Simulation summary

crystal; space group; case; functional; remark; result
the product complex of the gas-phase reaction Si(CH3)3(N(CH3)2) + Si(OH)3(Si(OH)3) → Si(CH3)3(Si(OH)3) + Si(OH)3(N(CH3)2); -; "singlet; second reactant: a molecular model of an oxygen vacancy, which is an Si-Si bond; surface modeled: silica"; PW6B95-D3(BJ)//ωB97X-D3(BJ); not checked against measurements; H(298 K) − ΣH(free reactants, 298 K) -67.5 kJ mol⁻¹
a-Al2O3; -; one H2O molecule, deepest energy well in a single cell, centered 2.35 Å from the closest atom of the undisturbed matrix, with a closest contact of 1.59 Å between H and O; rev-vdW-DF2 on r2SCAN+rVV10 geometries; "not checked against measurements; a learned potential made the glass; bonds of the glass change; for the intact gas, which may also react with the glass"; solution energy (relative to the free gas, negative if bound) -0.52 eV
H-terminated Si0.5Ge0.5(100)-(2×1) (one H per dimer atom); -; reaction Si-H* + GeH4 → Si-GeH3* + H2, in-plane cell area 1.22 nm²; r2SCAN+rVV10; "one random arrangement of the alloy; other bonds change too"; "H-H separation at the saddle point (bond formed in the reaction) 0.82 Å; Ge–Si separation at the saddle point for the bond that forms 3.83 Å; Si–H separation at the saddle point for the bond that breaks 2.26 Å; Ge–H separation at the saddle point for the bond that breaks 2.12 Å; lower bound on ν_imag of the transition state 414 cm-1"
substrate-free ZrO2 film 6 cation layers thick, cut parallel to the (110) plane of the tetragonal P42/nmc crystal; -; indexed using lattice constants 3.6 × 3.6 × 5.2 Å, double-sided O adsorption as peroxo species, +2 O per face per lateral cell of 26 Å²; r2SCAN+rVV10; not checked against measurements; "σ_surf along the 5.08 Å cell vector (tension-positive convention) 7.46 N/m; tension-positive surface stress at right angles to the cell's 5.08 Å side 7.87 N/m; shear surface stress abs(f_12) (axis 1 along the 5.08 Å lattice vector) 0.01 N/m"
wurtzite AlN co-doped with B (4.17% of cation sites) and Y (4.17% of cation sites); -; relaxed lattice parameters and positions (zero stress), one Al44B2Y2N48 SQS, no configurational averaging; HSE06; not checked against measurements; "unit-cell parameter a 3.112 Å; unit-cell parameter c 4.969 Å"
hexagonal GaN; #186; WZ, [0001] tension, other σ_ij = 0; HSE06 on r2SCAN geometries; on a coarse k-mesh that may miss the band edges; bandgap at the r2SCAN peak stress 1.70 eV
Al(CH3CH(CH2)CH3)2(acac) adsorbed on Al-terminated θ-CuAl2(001); -; acac: acetylacetonate; rev-vdW-DF2; this method missed its lab check on binding energies; "harmonic free energy of adsorption at 10 Pa and 200 °C -0.39 eV; harmonic free energy of adsorption at 10 Pa and 300 °C -0.04 eV; harmonic free energy of adsorption at 10 Pa and 400 °C 0.31 eV"
rutile (101) TiO2/SnO2 SL; -; 2 cation layers alternating with 1, unstressed P21/c phase, parent rutile axes, single-domain state at 0 K, strain held fixed; LDA; "the same calculation in r2SCAN+rVV10 missed its lab check; the rutile cell can't hold a distortion that may lower it; undoped rutile TiO2 comes out much too soft"; "cross-plane relative permittivity ε_r between applied fields of ±1 MV/cm 31.2; induced polarization perpendicular to the layers at E = 1 MV/cm 2.67 μC cm⁻²; dielectric energy density under a field of 1 MV/cm applied normal to the layers 1.34 J/cm³"
α-quartz SiO2; -; F_i-N_O pair, charge 0, atom: Si with 3 O at 1.61 Å and 1 N at 1.71 Å, 1.7 Å from the defect; HSE06 ΔSCF on r2SCAN geometries; "such values missed their lab check; the frozen core may make Si's shifts 10 to 20% too large"; Si 2p core-electron binding energy shift (ΔCEBE) relative to the pristine lattice -0.22 eV
gas-phase reaction RuCp2 → RuCp + Cp; -; -; a collision-limit estimate on r2SCAN-D4//PBE0-D3(BJ); not checked against measurements; "log10 of an upper bound on the high-pressure rate constant in s⁻¹ at 200 °C -41.4; log10 of an upper bound on the high-pressure rate constant in s⁻¹ at 300 °C -30.3; log10 of an upper bound on the high-pressure rate constant in s⁻¹ at 400 °C -22.5"
first transition state in the aqueous cleavage of the Si-O bond of Si(OH)3-OTi(OH)3 (a cluster model of a silicate of Ti) by HF2⁻; -; "3 further explicit waters, etchant at 1 mol/L, associative path; at this point: Si-F forms and H transfer"; ωB97M-V/SMD//B3LYP-D4; -; "Wiberg bond order (WBO) of the silicon–oxygen bond to the leaving group 0.73; IAO atomic charge at the Si centre 1.90 e; intrinsic atomic orbital (IAO) charge of the departing oxygen -0.90 e; Wiberg bond index (WBI) for the incipient Si–F bond 0.21"
amorphous InGaZnO4; -; "O atom (bonded to 2 Ga and 1 Zn; 3.67 Å from the defect) at an O vacancy holding one H (charge -1; as H on metal; the missing O was bonded to 2 Ga and 2 Zn; nearest metals Zn at 2.0 Å, Ga at 2.0 Å, Zn at 2.0 Å, Ga at 2.4 Å and Zn at 3.3 Å)"; LAK on r2SCAN geometries; "such values missed their lab check; a learned potential made the glass; metals trap two of the electrons, and in HSE06 such forms are almost never as stable as charge +1"; C_Q(¹⁷O) 4.39 MHz